Computed values

According to BEEF-vdW, Hf3S5Te in P3m1, #156 has a formation energy from the elements of -1.49 eV/atom.
According to LDA, BiGaWO6 in P312, #149 has a formation energy from the elements of -2.14 eV/atom.
At the r2SCAN level, PdCu4In3 in P3m1 shows a formation energy from the elements of 0.18 eV/atom.
At the vdW-DF2 level, YCu2GeP in I4mm, #107 (remark: doubtful: it includes the strain energy of another functional's geometry) shows a formation energy from the elements of -0.31 eV/atom.
At the HSE06 level, GdAu2Li in Fm-3m, #225 shows a formation energy from the elements of -0.64 eV/atom.
At the r2SCAN level, Sc4Pt2PdLi in R-3m shows a formation energy from the elements of -0.98 eV/atom.
According to BEEF-vdW, La2Co3Ga in R-3m, #166 (remark: doubtful: it includes the strain energy of another functional's geometry) has a formation energy from the elements of -0.18 eV/atom.
At the PET-OMat-S (machine-learned potential) level, Ru2Si in P63/mmc, #194 shows a formation energy from the elements of -0.16 eV/atom.
According to HSE06, BaTa7O9 in P4/mmm, #123 has a formation energy from the elements of -2.37 eV/atom.
According to vdW-DF2, ordered Sn2.5Si1.5Pb in Imm2, #44 has a formation energy from the elements of 0.20 eV/atom.
According to r2SCAN+D3(BJ), Ge2H6O2Se in Cmcm, #63 has a formation energy from the elements of 0.00 eV/atom.
At the HSE06 level, MgCu2TiS4 in I-4, #82 shows a formation energy from the elements of -1.03 eV/atom.
According to PBEsol, thortveitite-type In2Si2O7 has a formation energy from the elements of -2.28 eV/atom.
At the TM level, Mo4NiGaS8 in F-43m, #216 (remark: doubtful: it includes the strain energy of another functional's geometry) shows a formation energy from the elements of -0.79 eV/atom.
At the MACE-MPA-0 (machine-learned potential) level, Au3In in I4/mmm, #139 shows a formation energy from the elements of -0.12 eV/atom.
At the PBEsol level, WNb2Mo4 in R3m, #160 shows a formation energy from the elements of 0.33 eV/atom.
According to SevenNet-0+D3(BJ) (machine-learned potential), Ba2ScBiHf2O9 in Cmmm, #65 has a formation energy from the elements of -3.07 eV/atom.
According to LDA, SbInO3 in Pnma, #62 (remark: doubtful: it includes the strain energy of another functional's geometry) has a formation energy from the elements of -1.64 eV/atom.
According to PBEsol, AgCd2GaS4 in Pm, #6 has a formation energy from the elements of -0.50 eV/atom.
At the SCAN+rVV10 level, PbCd3Te4 in R3m, #160 (remark: doubtful: it includes the strain energy of another functional's geometry) shows a formation energy from the elements of -0.34 eV/atom.
According to PBEsol, ordered Hg0.75Cd0.25S in P-43m, #215 (remark: doubtful: two programs disagree under PBEsol) has a formation energy from the elements of -0.28 eV/atom.
According to HSE06, Y4GaInN6 in C2/m, #12 has a formation energy from the elements of -1.16 eV/atom.
According to MS-B86bl, MgAu5P in P4/mmm, #123 has a formation energy from the elements of -0.16 eV/atom.
According to mBEEF, Lu3NbO7 in Pnma, #62 (remark: doubtful: it includes the strain energy of another functional's geometry) has a formation energy from the elements of -3.56 eV/atom.
According to mBEEF, Mg3Pb4S3Se4 in R3m, #160 (remark: doubtful: it includes the strain energy of another functional's geometry) has a formation energy from the elements of -0.86 eV/atom.
According to WC, ZnMoO4 in I41/a, #88 (remark: doubtful: it includes the strain energy of another functional's geometry) has a formation energy from the elements of -1.75 eV/atom. Experimentally, ZnMoO4 (P-1) has a formation enthalpy of -1139.7 kJ/mol.
At the rMS-RPBEl level, Hg2CdO3 in Cmc21, #36 shows a formation energy from the elements of -0.29 eV/atom.
At the MS2 level, Zr4RuCo in I422, #97 shows a formation energy from the elements of -0.30 eV/atom.
According to optB88-vdW, Sr3Al3Si2SbO14 in P321, #150 (remark: doubtful: it includes the strain energy of another functional's geometry) has a formation energy from the elements of -3.12 eV/atom.
At the MACE-MPA-0+D3(BJ) (machine-learned potential) level, Na4SnPb3Br12 in I4/m, #87 shows a formation energy from the elements of -1.28 eV/atom.
At the LDA level, CrFBr2 in Immm, #71 (remark: doubtful: it includes the strain energy of another functional's geometry) shows a formation energy from the elements of -1.54 eV/atom.
According to PBEsol, ZrRuCoMg in F-43m, #216 has a formation energy from the elements of -0.21 eV/atom.